First-principles data

r2SCAN with spin–orbit coupling gives electron transport in Sr3Ga2O6 in I4/mmm, no. 139 a Seebeck coefficient α for a doping density of 1e+18/cm³ at 300 K of -386 μV/K, a Seebeck coefficient α for a doping density of 1e+19/cm³ at 300 K of -198 μV/K and a Seebeck coefficient α for a doping density of 1e+20/cm³ at 300 K of -67 μV/K. r2SCAN with spin–orbit coupling predicts that positive charge carriers (holes) in BaMo2O5(SeO3)2 in Cmc21, no. 36 (remark: The holes are so heavy that they may hop rather than move in bands, which the calculation assumes) has a Seebeck coefficient α for a doping density of 1e+18/cm³ at 300 K of 705 μV/K, a Seebeck coefficient α for a doping density of 1e+19/cm³ at 300 K of 506 μV/K, a Seebeck coefficient α for a doping density of 1e+20/cm³ at 300 K of 310 μV/K and a Seebeck coefficient α for a doping density of 1e+21/cm³ at 300 K of 130 μV/K. r2SCAN with spin–orbit coupling gives holes in CuIn3P2S2 in P-4m2 (remark: The undoped crystal's own electrons and holes change the coefficient by 10 μV/K or more up to 10¹⁸ per cm³ at 300 K, up to 10¹⁹ at 600 K and up to 10²⁰ at 900 K, and the second set's often at heavier doping and lower temperature too. Those values, of which some even have their sign reversed, hang on the gap, and on giving electrons and holes the same relaxation time. r2SCAN usually makes a gap too narrow. HSE06 gives these bands a gap of 1.02 eV) a Seebeck coefficient α for a doping density of 1e+18/cm³ at 300 K of 565 μV/K, a Seebeck coefficient α for a doping density of 1e+19/cm³ at 300 K of 390 μV/K, a Seebeck coefficient α for a doping density of 1e+20/cm³ at 300 K of 221 μV/K and a Seebeck coefficient α for a doping density of 1e+21/cm³ at 300 K of 87 μV/K. r2SCAN with spin–orbit coupling gives electron transport in Mg2HfO4 in C2/m, no. 12 a Seebeck coefficient α for a doping density of 1e+18/cm³ at 300 K of -424 μV/K, a Seebeck coefficient α for a doping density of 1e+19/cm³ at 300 K of -232 μV/K, a Seebeck coefficient α for a doping density of 1e+20/cm³ at 300 K of -81 μV/K and a Seebeck coefficient α for a doping density of 1e+21/cm³ at 300 K of -24 μV/K. HSE06 with spin–orbit coupling gives positive charge carriers (holes) in KNO3 phase IV (remark: The holes are so heavy that they may hop rather than move in bands, which the calculation assumes) a Seebeck coefficient α for a doping density of 1e+18/cm³ at 300 K of 795 μV/K, a Seebeck coefficient α for a doping density of 1e+19/cm³ at 300 K of 597 μV/K, a Seebeck coefficient α for a doping density of 1e+20/cm³ at 300 K of 399 μV/K and a Seebeck coefficient α for a doping density of 1e+21/cm³ at 300 K of 204 μV/K. r2SCAN with spin–orbit coupling gives electrons in CdC10N2H8I2 in Cmmm a Seebeck coefficient α for a doping density of 1e+18/cm³ at 300 K of -658 μV/K, a Seebeck coefficient α for a doping density of 1e+19/cm³ at 300 K of -460 μV/K, a Seebeck coefficient α for a doping density of 1e+20/cm³ at 300 K of -265 μV/K and a Seebeck coefficient α for a doping density of 1e+21/cm³ at 300 K of -85 μV/K. HSE06 with spin–orbit coupling predicts that holes in La2Be2GeO7 in P-421m has a Seebeck coefficient α for a doping density of 1e+18/cm³ at 300 K of 607 μV/K, a Seebeck coefficient α for a doping density of 1e+19/cm³ at 300 K of 409 μV/K, a Seebeck coefficient α for a doping density of 1e+20/cm³ at 300 K of 219 μV/K and a Seebeck coefficient α for a doping density of 1e+21/cm³ at 300 K of 68 μV/K. HSE06 with spin–orbit coupling gives positive charge carriers (holes) in Sr3Al4O9 in P-1, no. 2 (remark: The holes are so heavy that they may hop rather than move in bands, which the calculation assumes) a Seebeck coefficient α for a doping density of 1e+18/cm³ at 300 K of 750 μV/K, a Seebeck coefficient α for a doping density of 1e+19/cm³ at 300 K of 551 μV/K, a Seebeck coefficient α for a doping density of 1e+20/cm³ at 300 K of 353 μV/K and a Seebeck coefficient α for a doping density of 1e+21/cm³ at 300 K of 158 μV/K. r2SCAN with spin–orbit coupling gives positive charge carriers (holes) in CdGa2SnAs4 in I-42m, no. 121 (remark: The undoped crystal's own electrons and holes change the coefficient by 10 μV/K or more up to 10¹⁹ per cm³ at 600 K and up to 10¹⁹ at 900 K, and the second set's often at heavier doping and lower temperature too. Those values, of which some even have their sign reversed, hang on the gap, and on giving electrons and holes the same relaxation time. r2SCAN usually makes a gap too narrow. HSE06 gives these bands a gap of 0.57 eV) a Seebeck coefficient α for a doping density of 1e+18/cm³ at 300 K of 384 μV/K, a Seebeck coefficient α for a doping density of 1e+19/cm³ at 300 K of 228 μV/K, a Seebeck coefficient α for a doping density of 1e+20/cm³ at 300 K of 104 μV/K and a Seebeck coefficient α for a doping density of 1e+21/cm³ at 300 K of 42 μV/K. r2SCAN with spin–orbit coupling gives electron transport in LiC5H3O2N4·2H2O in P1, no. 1 a Seebeck coefficient α for a doping density of 1e+18/cm³ at 300 K of -633 μV/K, a Seebeck coefficient α for a doping density of 1e+19/cm³ at 300 K of -434 μV/K, a Seebeck coefficient α for a doping density of 1e+20/cm³ at 300 K of -239 μV/K and a Seebeck coefficient α for a doping density of 1e+21/cm³ at 300 K of -71 μV/K. r2SCAN with spin–orbit coupling gives positive charge carriers (holes) in Sc2Rh5GaB2 in P4/mbm, no. 127 (remark: The undoped crystal's own electrons and holes change the coefficient by 10 μV/K or more up to 10²¹ per cm³ at 300 K, up to 10²¹ at 600 K and up to 10²¹ at 900 K, and the second set's often at heavier doping and lower temperature too. Those values hang on the overlap, and on giving electrons and holes the same relaxation time. r2SCAN can close a real gap. HSE06 gives these bands no gap) a Seebeck coefficient α for a doping density of 1e+18/cm³ at 300 K of 23 μV/K, a Seebeck coefficient α for a doping density of 1e+19/cm³ at 300 K of 23 μV/K, a Seebeck coefficient α for a doping density of 1e+20/cm³ at 300 K of 23 μV/K and a Seebeck coefficient α for a doping density of 1e+21/cm³ at 300 K of 18 μV/K. HSE06 with spin–orbit coupling predicts that electron transport in NASICON-type NaSn2(PO4)3 in R-3, no. 148 has a Seebeck coefficient α for a doping density of 1e+18/cm³ at 300 K of -403 μV/K, a Seebeck coefficient α for a doping density of 1e+19/cm³ at 300 K of -213 μV/K and a Seebeck coefficient α for a doping density of 1e+20/cm³ at 300 K of -69 μV/K. r2SCAN with spin–orbit coupling predicts that positive charge carriers (holes) in CrP2 in C2/m, no. 12 (remark: The undoped crystal's own electrons and holes change the coefficient by 10 μV/K or more up to 10²¹ per cm³ at 300 K, up to 10²¹ at 600 K and up to 10²¹ at 900 K, and the second set's often at heavier doping and lower temperature too. Those values hang on the overlap, and on giving electrons and holes the same relaxation time. r2SCAN can close a real gap. HSE06 gives these bands no gap) has a Seebeck coefficient α for a doping density of 1e+18/cm³ at 300 K of 11 μV/K, a Seebeck coefficient α for a doping density of 1e+19/cm³ at 300 K of 11 μV/K, a Seebeck coefficient α for a doping density of 1e+20/cm³ at 300 K of 10 μV/K and a Seebeck coefficient α for a doping density of 1e+21/cm³ at 300 K of 8 μV/K. r2SCAN with spin–orbit coupling gives electron transport in CsCu2Sc3Te6 in C2/m, no. 12 (remark: The undoped crystal's own electrons and holes change the coefficient by 10 μV/K or more up to 10¹⁹ per cm³ at 300 K, up to 10²⁰ at 600 K and up to 10²⁰ at 900 K, and the second set's often at heavier doping and lower temperature too. Those values, of which some even have their sign reversed, hang on the gap, and on giving electrons and holes the same relaxation time. r2SCAN usually makes a gap too narrow. HSE06 gives these bands a gap of 0.47 eV) a Seebeck coefficient α for a doping density of 1e+18/cm³ at 300 K of 6 μV/K, a Seebeck coefficient α for a doping density of 1e+19/cm³ at 300 K of -248 μV/K, a Seebeck coefficient α for a doping density of 1e+20/cm³ at 300 K of -170 μV/K and a Seebeck coefficient α for a doping density of 1e+21/cm³ at 300 K of -45 μV/K. r2SCAN with spin–orbit coupling gives electron transport in wurtzite GaP a Seebeck coefficient α for a doping density of 1e+18/cm³ at 300 K of -607 μV/K, a Seebeck coefficient α for a doping density of 1e+19/cm³ at 300 K of -412 μV/K, a Seebeck coefficient α for a doping density of 1e+20/cm³ at 300 K of -228 μV/K and a Seebeck coefficient α for a doping density of 1e+21/cm³ at 300 K of -75 μV/K. HSE06 with spin–orbit coupling gives positive charge carriers (holes) in CaCuScSe3 in P21/m, no. 11 a Seebeck coefficient α for a doping density of 1e+18/cm³ at 300 K of 538 μV/K, a Seebeck coefficient α for a doping density of 1e+19/cm³ at 300 K of 342 μV/K, a Seebeck coefficient α for a doping density of 1e+20/cm³ at 300 K of 164 μV/K and a Seebeck coefficient α for a doping density of 1e+21/cm³ at 300 K of 19 μV/K. HSE06 with spin–orbit coupling gives electron transport in Li2PdO2 in Immm, no. 71 a Seebeck coefficient α for a doping density of 1e+18/cm³ at 300 K of -582 μV/K, a Seebeck coefficient α for a doping density of 1e+19/cm³ at 300 K of -385 μV/K, a Seebeck coefficient α for a doping density of 1e+20/cm³ at 300 K of -197 μV/K and a Seebeck coefficient α for a doping density of 1e+21/cm³ at 300 K of -64 μV/K. r2SCAN with spin–orbit coupling predicts that holes in Ba(H2PO2)2 in Ccce has a Seebeck coefficient α for a doping density of 1e+18/cm³ at 300 K of 614 μV/K, a Seebeck coefficient α for a doping density of 1e+19/cm³ at 300 K of 416 μV/K, a Seebeck coefficient α for a doping density of 1e+20/cm³ at 300 K of 221 μV/K and a Seebeck coefficient α for a doping density of 1e+21/cm³ at 300 K of 62 μV/K. r2SCAN with spin–orbit coupling predicts that electron transport in Cu2O3 in Fdd2, no. 43 (remark: The undoped crystal's own electrons and holes change the coefficient by 10 μV/K or more up to 10¹⁸ per cm³ at 300 K, up to 10²⁰ at 600 K and up to 10²⁰ at 900 K, and the second set's often at heavier doping and lower temperature too. Those values hang on the gap, and on giving electrons and holes the same relaxation time. r2SCAN usually makes a gap too narrow. HSE06 gives these bands a gap of 1.52 eV) has a Seebeck coefficient α for a doping density of 1e+18/cm³ at 300 K of -619 μV/K, a Seebeck coefficient α for a doping density of 1e+19/cm³ at 300 K of -432 μV/K, a Seebeck coefficient α for a doping density of 1e+20/cm³ at 300 K of -238 μV/K and a Seebeck coefficient α for a doping density of 1e+21/cm³ at 300 K of -74 μV/K. HSE06 with spin–orbit coupling predicts that electrons in Sc2Se3 in Fddd has a Seebeck coefficient α for a doping density of 1e+18/cm³ at 300 K of -507 μV/K, a Seebeck coefficient α for a doping density of 1e+19/cm³ at 300 K of -312 μV/K, a Seebeck coefficient α for a doping density of 1e+20/cm³ at 300 K of -135 μV/K and a Seebeck coefficient α for a doping density of 1e+21/cm³ at 300 K of -30 μV/K. HSE06 with spin–orbit coupling gives holes in Rb2Bi2(SeO3)3F2 in Cm a Seebeck coefficient α for a doping density of 1e+18/cm³ at 300 K of 653 μV/K, a Seebeck coefficient α for a doping density of 1e+19/cm³ at 300 K of 455 μV/K, a Seebeck coefficient α for a doping density of 1e+20/cm³ at 300 K of 259 μV/K and a Seebeck coefficient α for a doping density of 1e+21/cm³ at 300 K of 77 μV/K. r2SCAN with spin–orbit coupling gives electron transport in HgCdO2 in R-3m, no. 166 (remark: The undoped crystal's own electrons and holes change the coefficient by 10 μV/K or more up to 10¹⁸ per cm³ at 900 K, and the second set's often at heavier doping and lower temperature too. Those values hang on the gap, and on giving electrons and holes the same relaxation time. r2SCAN usually makes a gap too narrow. HSE06 gives these bands a gap of 1.96 eV) a Seebeck coefficient α for a doping density of 1e+18/cm³ at 300 K of -364 μV/K, a Seebeck coefficient α for a doping density of 1e+19/cm³ at 300 K of -177 μV/K and a Seebeck coefficient α for a doping density of 1e+20/cm³ at 300 K of -52 μV/K. r2SCAN with spin–orbit coupling gives electron transport in ErBi2O4Br in P4/mmm, no. 123 a Seebeck coefficient α for a doping density of 1e+18/cm³ at 300 K of -340 μV/K, a Seebeck coefficient α for a doping density of 1e+19/cm³ at 300 K of -157 μV/K and a Seebeck coefficient α for a doping density of 1e+20/cm³ at 300 K of -44 μV/K. HSE06 with spin–orbit coupling predicts that positive charge carriers (holes) in cubic ZrP2O7 in Pa-3, no. 205 (remark: The holes are so heavy that they may hop rather than move in bands, which the calculation assumes) has a Seebeck coefficient α for a doping density of 1e+18/cm³ at 300 K of 778 μV/K, a Seebeck coefficient α for a doping density of 1e+19/cm³ at 300 K of 580 μV/K, a Seebeck coefficient α for a doping density of 1e+20/cm³ at 300 K of 381 μV/K and a Seebeck coefficient α for a doping density of 1e+21/cm³ at 300 K of 179 μV/K.